DFT results

| Formula | Space group | Case | Method | Remark | Result |
|---|---|---|---|---|---|
| HfZr3N | Pm-3m | - | SCAN+rVV10 | - | DOS within ~0.4 eV of EF 0.824 states/eV per atom |
| Sn4Au2Cu | P-1 | - | optB88-vdW | - | DOS within ~0.4 eV of EF 0.377 states/eV per atom |
| stannite copper zinc germanium selenide | - | Fe_Zn center, 1 out of 4 | DFT-r2SCAN | - | substitution energy 0.83 eV |
| PdNi2Au3Sn6 | P-3m1 | - | DFT-PBEsol | - | computed bandgap energy 0.00 eV |
| Ga5RhLa | P4/mmm | La_i[0] center, 28-atom host supercell | DFT-r2SCAN | - | largest displacement of a host atom 0.870 Å |
| AuPd3YB | P-31m | B_i[0] center, 36-atom host supercell | r2SCAN+SOC | - | DOS within ~0.4 eV of EF 0.377 states/eV per atom |
| CuAgCo6 | C2/m | Ir_Co center (next to 2 Ag, 8 Co and 2 Cu), 1 out of 24 | optB88-vdW | - | DOS within ~0.4 eV of EF 1.229 states/eV per atom; spin polarization near the Fermi level -69.51 %; net μ_spin per cell 38.22 μB; highest spin moment of any atom 1.676 μB |
| Sn5ZnMg2O8 | Pmm2 | Li_Mg center (site 2 of 2), 1 out of 4 | r2SCAN+rVV10 | - | lattice parameter a 5.414 Å; cell parameter along the b axis 5.414 Å; c-axis lattice parameter 8.787 Å; mean dopant–neighbour distance over the 4 closest atoms 2.010 Å; per-atom volume change ΔV/V0 -2.043 % |
| GaIn6N7 | R-3 | O_N center (next to 6 In), doped with 7.14% oxygen | DFT-r2SCAN | - | lattice parameter a 8.653 Å; c-axis lattice parameter 8.007 Å; mean dopant–neighbour distance over the 6 closest atoms 2.370 Å; per-atom volume change ΔV/V0 1.541 % |
| Na2KCsTeSe | Pm | - | DFT (LDA) | doubtful: it includes the strain energy of another functional's geometry | mixing enthalpy with respect to P21/m CsKNa2Te2 and P21/m CsKNa2Se2 8.938 meV per atom |
| Mo2CeCSi2 | P4/mmm | V_Ce[0] center, 24-atom host supercell | DFT-r2SCAN | - | DOS within ~0.4 eV of EF 0.788 states/eV per atom |
| NiMnSc2O6 (010) surface | P2_1/c | 10.7 Å thin film | PBEsol+U | not the ground state | net magnetization 0.50 Bohr magnetons per atom |